DFT results

| Compound | System | Functional | Remark | Result |
|---|---|---|---|---|
| clean TiN(100) | inhibitor layer of trichloro(propyl)silane (bound by Si(nPr)Cl3 → SiC3H7Cl2* + Cl*), 1.78 nm² surface unit cell | RPBE//r2SCAN+rVV10 | r2SCAN+rVV10 missed its lab check on layers' densities and losses; its electronic state is in doubt | coverage at saturation, defined by site exhaustion or by further molecules gaining over 0.6 eV less than the first 1.7 molecules per nm² |
| low quartz (SiO₂) | interstitial silicon, charge +3, spin 1/2, about C1 symmetry, nucleus: O with 3 Si at 1.72 to 1.78 Å, 1.78 Å from the atom with the most spin | HSE06 | this charge is never the stable one | smallest-magnitude principal value of the ¹⁷O hyperfine tensor -50.6 MHz; oxygen-17 hyperfine interaction tensor eigenvalue with the middle absolute value -51.1 MHz; ¹⁷O A-tensor eigenvalue of largest magnitude -75.9 MHz; core contribution to the ¹⁷O Fermi contact term 5.54 MHz |
| Al(CH3CH(CH2)CH3)2Cp adsorbed on Al-terminated γ-TiAl(110) | - | optB88-vdW//rev-vdW-DF2 | the same calculation in rev-vdW-DF2 missed its lab check on binding energies; some starts fell apart, so it may be short-lived | adsorption Gibbs free energy ΔG_ads(T, p) at T = 200 °C and p = 10 Pa, harmonic approximation 0.59 eV; adsorption Gibbs free energy ΔG_ads(T, p) at T = 300 °C and p = 10 Pa, harmonic approximation 0.91 eV; adsorption Gibbs free energy ΔG_ads(T, p) at T = 400 °C and p = 10 Pa, harmonic approximation 1.22 eV |
| gaseous Rh(PH3) | name: (phosphine)rhodium | ωB97M-V//ωB97X-D3(BJ) | - | multiplicity of the electronic ground state 2 |
| the reaction AlH(acac)* → AlH* + acac* on Co(0001) | acac: acetylacetonate | harmonic transition-state theory on RPBE//rev-vdW-DF2 | - | log10 of the rate constant of the forward reaction in s⁻¹ at 200 °C -15.9; log10 of the rate constant of the forward reaction in s⁻¹ at 300 °C -11.2; log10 of the rate constant of the forward reaction in s⁻¹ at 400 °C -7.8; log10 of the backward rate constant in site⁻¹ s⁻¹ at 300 °C and unit coverages 9.6 |
| gas-phase reaction CHCCHCCCHCHO → CHCCHCCCHCO + H | - | a collision-limit estimate on PBE0-D3(BJ) with Lindemann falloff | not checked against measurements | upper-limit log10 k (k in s⁻¹) at 300 °C with 100 Pa of N₂ as bath gas -9.6 |
| adatom of H on the S face on free-standing monolayer WSSe (Janus 2H) | - | dielectric-dependent range-separated hybrid r2SCAN | the same atoms are lower as another defect; such values missed their lab check | charge-state transition level (+/0) referenced to the VBM 1.60 eV; charge-state transition level (+/0) under the CBM 1.16 eV; CTL (+1/0) w.r.t. vacuum -4.51 eV; charge-state transition level (0/-) referenced to the VBM 2.33 eV; charge-state transition level (0/-) under the CBM 0.44 eV; CTL (0/-1) w.r.t. vacuum -3.79 eV |
| bare a-Al₂O₃ | reaction MoOCl4 → MoOCl3* + Cl*, 1.11 nm² periodic slab, gas held at 10 Pa | transition-state theory on rev-vdW-DF2//r2SCAN+rVV10 | this method missed its lab check on sticking probabilities; one patch of a glass that a learned potential made | log10 kr (reverse reaction, kr in s⁻¹) at 250 °C -2.6; log10 of the reactive sticking probability at 250 °C 0.0 |
| free-standing (110) film of 3 cation layers cut from zinc blende (F-43m) GaN | orientation given in the axes of a 4.5 × 4.5 × 4.5 Å cell, both faces clean | r2SCAN+rVV10 | not checked against measurements | average bond length d_avg of surface N coordinated to 3 metal atoms 1.89 Å; average Bader charge of surface N_3c -1.51 e |
| Si(100)-(2×1) with coadsorbed NH₂ and H (one pair per dimer, all NH₂ along one edge of the dimer row) | band of the bend of SiH bonded to three Si (6 modes per cell) at the reacting site before the step N-H* + HfCl4 → N-HfCl3* + HCl, 1.2 nm² supercell | r2SCAN+rVV10 | - | lowest harmonic frequency in the band 602 cm^-1; ω_harm (highest mode of the band) 626 cm^-1 |
| bare ruthenium(0001) | (1-ethyl-1,4-cyclohexadiene)(ethylbenzene)ruthenium adsorbed on a full inhibitor layer of butanal (bound by butanal → C4H7O* + ½ H2; 3.8 per nm²), less one molecule per cell,, 1.57 nm² surface unit cell | transition-state theory on r2SCAN+rVV10 | not checked against measurements; with estimated vibrations | Arrhenius parameter Ea of molecular desorption at 250 °C 0.86 eV; log10 of the prefactor of molecular desorption in s⁻¹ at 250 °C 19.1; lg(k_des/s⁻¹), molecular desorption, T = 150 °C 8.8; lg(k_des/s⁻¹), molecular desorption, T = 250 °C 10.8; lg(k_des/s⁻¹), molecular desorption, T = 350 °C 12.1 |
| amorphous InGaZnO4 | Zn atom (bonded to 4 O at 1.93 to 2.06 Å), defect-free, quenched sample 8 | HSE06 on r2SCAN geometries | such values missed their lab check; a learned potential made the glass; the sign means little, as η is near 1 | zinc-67 quadrupolar coupling C_Q 26.5 MHz |